{"formula": "LiLuO₂", "sg": "#141", "case": "+1.5% equibiaxial strain in (110), other strain components zero", "xc": "GGA-PBEsol", "conduction-band effective mass [m_0]": 0.42}
{"formula": "NiRu", "sg": "Pm-3m", "xc": "r²SCAN", "volume per atom [A^3/atom]": 12}
{"formula": "Sc₄Mn₄PbSi₃", "sg": "#107", "case": "alternating spin-up and spin-down (101) planes", "xc": "rMS-RPBEl", "density of electronic states g(E) within roughly 0.4 eV on either side of the Fermi level [states/eV per atom]": 0.713, "maximum spin magnetic moment on a single atom [Bohr magnetons]": 1.785}
{"formula": "Zr2OsSi2", "sg": "C2/m", "case": "on the lattice of Zr2FeSi2", "xc": "r²SCAN", "bulk modulus K [GPa]": 230}
{"formula": "Ag₂Zn₂AlGaSe₆", "sg": "#1", "case": "uniaxial strain ∥ [010]: -1.5%", "xc": "GGA-PBEsol", "volume per atom [A^3/atom]": 23}
{"formula": "Zr4Co7Ge6", "sg": "Im-3m", "xc": "TPSS", "density of electronic states g(E) within roughly 0.4 eV on either side of the Fermi level [states/eV per atom]": 0.566}
{"formula": "BeCaO₂", "sg": "#122", "xc": "TM", "reciprocal of the direction-averaged inverse hole effective mass [m_0]": 1.182}
{"formula": "YIr2Zn3", "sg": "P6/mmm", "xc": "PET-OMAD-S (machine-learned potential)", "E_f [eV per atom]": -0.4}
{"formula": "TaV₂Ni₆Zn₃", "sg": "#65", "xc": "r²SCAN", "density of electronic states g(E) within roughly 0.4 eV on either side of the Fermi level [states/eV per atom]": 0.620, "polycrystalline shear modulus in the Voigt-Reuss-Hill approximation [GPa]": 86.83, "modulus of elasticity (Hill average) [GPa]": 226.6, "Poisson's ratio ν_H in the Hill approximation": 0.305, "v_L (polycrystal) [km/s]": 5.677, "aggregate shear-wave velocity V_S [km/s]": 3.009}
{"formula": "CaCuO₂", "sg": "#11", "case": "pressure: 2 GPa", "xc": "SevenNet-0 (machine-learned potential)", "volume per atom [A^3/atom]": 13}
{"formula": "BaLu₂PdO₅", "sg": "#127", "case": "constrained to the BaLa₂PdO₅ lattice", "xc": "HSE", "computed band gap [eV]": 3.6}
{"formula": "Mg5Zn3", "sg": "Cmmm", "xc": "LDA", "computed band gap [eV]": 0.0}
{"formula": "C4H4Cl2HgN2O", "sg": "P21/c", "case": "at 1.5 GPa", "xc": "HSE06+D3", "computed direct gap E_g,dir [eV]": 4.294}
{"formula": "Sc₂MnZrO₆", "sg": "#146", "xc": "r2SCANh", "maximum spin magnetic moment on a single atom [Bohr magnetons]": 4.552}
{"formula": "CeSF", "sg": "#194", "xc": "HSE12", "magnetization M [μB per atom]": 0.3}
{"formula": "C2H6Te2", "sg": "P212121", "xc": "LC-ωPBE", "computed band gap [eV]": 8.2}
{"formula": "CdP2", "sg": "Pna21", "case": "+2% biaxial strain in the (100) plane, other dimensions held", "xc": "optB88-vdW", "reciprocal of the direction-averaged inverse hole effective mass [m_0]": 0.600}
{"formula": "ZnGeTe", "sg": "#156", "xc": "rVV10", "computed band gap [eV]": 0.0}
{"formula": "HgAl₄As₄Se", "sg": "#160", "xc": "HSE", "computed direct gap E_g,dir [eV]": 1.921}
{"formula": "BaCu₄Se₃", "sg": "#63", "case": "-1.5% (100) biaxial strain", "xc": "r²SCAN", "lattice constant a [Å]": 4.151, "unit-cell edge length b [Å]": 14.85, "c-axis lattice parameter [Å]": 10.19, "density [g/cm3]": 6.644, "mean nearest-neighbour distance [Å]": 2.518, "distance from copper to the closest atom in its first coordination shell [Å]": 2.386}
{"formula": "Zn₂LaSi₂", "sg": "#123", "case": "constrained to the Mg₂LaSi₂ lattice", "xc": "HSE", "computed band gap [eV]": 0.0}
{"formula": "Ga₂In₂Se₃Te₃", "sg": "#10", "xc": "LDA", "remark": "doubtful: it relaxed to a cell whose proportions differ from the given one's by over 8%", "E_f [eV per atom]": -0.3}
{"formula": "Ca₃Ni₂O₆", "sg": "#167", "xc": "GGA-PBEsol", "maximum spin magnetic moment on a single atom [Bohr magnetons]": 1.479}
{"formula": "CrMnCo₄Al₂", "sg": "#123", "xc": "r²SCAN", "bulk modulus K [GPa]": 204}
{"formula": "Ni₂W₂Si₃Ge", "sg": "#99", "case": "sheared by +3% between the [100] and [001] axes", "xc": "PBEsol+DMFT", "maximum PM-phase persistent d-shell moment [Bohr magnetons]": 0.064, "max. instantaneous d moment [Bohr magnetons]": 0.972, "m*/m_band": 1.057}
{"formula": "Zn₈SeS₃Te₄", "sg": "#5", "xc": "r²SCAN", "average of the 4 shortest interatomic distances from the Zn site [Å]": 2.509}
{"formula": "Mn₃Cd₁₁", "sg": "#12", "xc": "GGA-PBEsol", "E_f [eV per atom]": 0.2}
{"formula": "NaInSe2", "sg": "I-42d", "xc": "TM", "remark": "doubtful: it relaxed to a cell whose proportions differ from the given one's by over 8%", "computed direct gap E_g,dir [eV]": 1.569}
{"formula": "Cu₂AlGaO₄", "sg": "#166", "xc": "r2SCAN+D3(BJ)-ATM", "lowest zone-center optical phonon frequency (negative if imaginary) [cm^-1]": 62.71, "mean clamped-ion dielectric constant": 5.370, "isotropically averaged refractive index n(λ → ∞)": 2.317, "birefringence Δn (n_e − n_o)": -0.337}
{"formula": "VCrPt₆", "sg": "#123", "xc": "GGA-PBEsol", "E_f [eV per atom]": -0.4}
{"formula": "MoCu₃", "sg": "#59", "xc": "r²SCAN", "volume per atom [A^3/atom]": 13}
{"formula": "CSe2", "sg": "Pa-3", "xc": "HISS", "computed direct gap E_g,dir [eV]": 3.515, "reciprocal of the direction-averaged inverse hole effective mass [m_0]": 1.065}